Simulation summary

- zinc-blende InP (F-43m), Hf on In's site, with the pure elements as reservoirs: r²SCAN+rVV10 with HSE06 band edges (remark: not checked against measurements) ΔHf (EF = E_VBM + Eg/2) -0.60 eV, favored charge state for the Fermi level at the gap center 1 e
- normal spinel Al2MgO4, Cu_i center, μi = μi(pure element) for every species: rev-vdW-DF2 with HSE06 band edges (remark: a lower state may be missing; not checked against measurements) ΔHf (EF = E_VBM + Eg/2) 4.76 eV, favored charge state for the Fermi level at the gap center 1 e
- α-quartz GeO2, F_O center, μi = μi(pure element) for every species: rev-vdW-DF2 with HSE06 band edges (remark: not checked against measurements) ΔHf (EF = E_VBM + Eg/2) -0.62 eV, favored charge state for the Fermi level at the gap center 1 e
- hexagonal La2O3, Cl_O center, Wyckoff 1a site with 6 La + 6 O neighbours, mean distance 2.94 Å, chemical potentials set to the elemental phases: rev-vdW-DF2 with HSE06 band edges (remark: a lower state may be missing; not checked against measurements) ΔHf (EF = E_VBM + Eg/2) 1.41 eV, favored charge state for the Fermi level at the gap center 1 e
- TiZrPb2O6 (R3m, #160), P_Ti center, μi = μi(pure element) for every species: rev-vdW-DF2 with HSE06 band edges (remark: not checked against measurements) ΔHf (EF = E_VBM + Eg/2) 4.58 eV, favored charge state for the Fermi level at the gap center 1 e
- Al7GaN8 (Cm, #8), P_N center, ordered alloy, 2a site coordinated by 3 Al and 1 Ga at an average distance of 1.91 Å, chemical potentials set to those of the pure elements: r²SCAN with HSE06 band edges (remark: not checked against measurements) ΔHf (EF = E_VBM + Eg/2) 4.23 eV, favored charge state for the Fermi level at the gap center 0.00 e
- anatase (TiO2), Mg_Ti center, μi = μi(pure element) for every species: r²SCAN with HSE06 band edges (remark: not checked against measurements) ΔHf (EF = E_VBM + Eg/2) 4.50 eV, favored charge state for the Fermi level at the gap center -2 e
- zinc-blende GeSi (F-43m, #216), Ir_Si center, μi = μi(pure element) for every species: r²SCAN with HSE06 band edges (remark: not checked against measurements) ΔHf (EF = E_VBM + Eg/2) 1.13 eV, favored charge state for the Fermi level at the gap center 0.00 e
- alpha-As2Te3 (C2/m), Sb on Te's site, on the 4i site with 3 As neighbours at a mean 2.82 Å, with the pure elements as reservoirs: rev-vdW-DF2 with HSE06 band edges (remark: not checked against measurements) ΔHf (EF = E_VBM + Eg/2) 0.46 eV, favored charge state for the Fermi level at the gap center -1 e
- MgO, Au_Mg center, μi = μi(pure element) for every species: rev-vdW-DF2 with HSE06 band edges (remark: not checked against measurements) ΔHf (EF = E_VBM + Eg/2) 8.23 eV, favored charge state for the Fermi level at the gap center 0.00 e
- tetragonal ZrO2, F_i center, μi = μi(pure element) for every species: rev-vdW-DF2 with HSE06 band edges (remark: a lower state may be missing; not checked against measurements) ΔHf (EF = E_VBM + Eg/2) -1.47 eV, favored charge state for the Fermi level at the gap center -1 e
- ZrHfO4 (P-1, #2), H_O center, at the 2i position of the ordered alloy, a site surrounded by 1 Hf, 2 Zr and 1 O atoms at 2.20 Å on average, with chemical potentials set to their elemental values: r²SCAN with HSE06 band edges (remark: not checked against measurements) ΔHf (EF = E_VBM + Eg/2) 3.83 eV, favored charge state for the Fermi level at the gap center 1 e
- cubic Y2O3, Cu_Y center, 8a site, 6-fold coordinated by O, average neighbour distance 2.28 Å, at the chemical potentials giving the lowest formation energy, μ_Cu = -0.48 eV and μ_Y = -8.04 eV referenced to the elements: r²SCAN with HSE06 band edges (remark: not checked against measurements) ΔHf (EF = E_VBM + Eg/2) 1.51 eV
- monoclinic HfO2 (P2_1/c, #14), Bi_Hf center, μi = μi(pure element) for every species: rev-vdW-DF2 with HSE06 band edges (remark: not checked against measurements) ΔHf (EF = E_VBM + Eg/2) 7.83 eV, favored charge state for the Fermi level at the gap center -1 e
- GaP, B_P center, μi = μi(pure element) for every species: r²SCAN with HSE06 band edges (remark: not checked against measurements) ΔHf (EF = E_VBM + Eg/2) 2.43 eV, favored charge state for the Fermi level at the gap center -2 e
- ZnSe, Ru_Zn center, μi = μi(pure element) for every species: rev-vdW-DF2 with HSE06 band edges (remark: not checked against measurements) ΔHf (EF = E_VBM + Eg/2) 3.52 eV, favored charge state for the Fermi level at the gap center 1 e
- CuAu-I AlGaAs2, F_As center, ordered alloy, chemical potentials referenced to the elemental phases: hybrid DFT (HSE06) (remark: not checked against measurements) ΔHf (EF = E_VBM + Eg/2) -1.31 eV, favored charge state for the Fermi level at the gap center 0.00 e, formation energy (charge +2, Fermi level at VBM) -2.76 eV, formation energy (charge 0, Fermi level at VBM) -1.31 eV, formation energy (charge -2, Fermi level at VBM) 1.74 eV
- monoclinic As2Se3 (P2_1/c, #14), N_i center, μi = μi(pure element) for every species: r²SCAN+rVV10 with HSE06 band edges (remark: a lower state may be missing; not checked against measurements) ΔHf (EF = E_VBM + Eg/2) 1.84 eV, favored charge state for the Fermi level at the gap center -1 e
- cubic In2O3, Ag_i center, μi = μi(pure element) for every species: hybrid DFT (HSE06) (remark: a lower state may be missing; not checked against measurements) ΔHf (EF = E_VBM + Eg/2) 2.40 eV, favored charge state for the Fermi level at the gap center 1 e, formation energy (charge +3, Fermi level at VBM) 0.33 eV, formation energy (charge +2, Fermi level at VBM) 0.50 eV, formation energy (charge +1, Fermi level at VBM) 1.10 eV
- zircon (ZrSiO4), Hf_Zr center, μi = μi(pure element) for every species: rev-vdW-DF2 with HSE06 band edges (remark: not checked against measurements) ΔHf (EF = E_VBM + Eg/2) -0.14 eV, favored charge state for the Fermi level at the gap center 0.00 e
- alpha-Ga2O3 (R-3c, #167), Pb_Ga center, μi = μi(pure element) for every species: r²SCAN with HSE06 band edges (remark: not checked against measurements) ΔHf (EF = E_VBM + Eg/2) 3.52 eV, favored charge state for the Fermi level at the gap center 1 e
- rutile MgF2 (P42/mnm), interstitial O, with the pure elements as reservoirs: hybrid DFT (HSE06) (remark: a lower state may be missing; not checked against measurements) ΔHf (EF = E_VBM + Eg/2) 3.80 eV, favored charge state for the Fermi level at the gap center 0.00 e, formation energy (charge +1, Fermi level at VBM) 2.24 eV, formation energy (charge 0, Fermi level at VBM) 3.80 eV, formation energy (charge -1, Fermi level at VBM) 8.68 eV
- AlSb, C_i center, μi = μi(pure element) for every species: rev-vdW-DF2 with HSE06 band edges (remark: a lower state may be missing; not checked against measurements) ΔHf (EF = E_VBM + Eg/2) 3.89 eV, favored charge state for the Fermi level at the gap center -1 e
- 2H-MoS2, Al_i center, μi = μi(pure element) for every species: r²SCAN+rVV10 with HSE06 band edges (remark: a lower state may be missing; not checked against measurements) ΔHf (EF = E_VBM + Eg/2) 1.23 eV, favored charge state for the Fermi level at the gap center 1 e